Q: What does DFT (r2SCAN) give for a missing As atom with added H near the Al2O3-on-As-terminated-In0.5Ga0.5As(001) interface (1.1 Å into the In0.5Ga0.5As from interface 1, the upper As-terminated (001) face of In0.5Ga0.5As against Al2O3) (remark: one site in one model; one charge is only metastable; the same calculation in HSE06 missed its lab check)?
A: The trap energy E_T − E_V for the +2/+1 transition, with respect to the In0.5Ga0.5As valence band is 0.49 eV.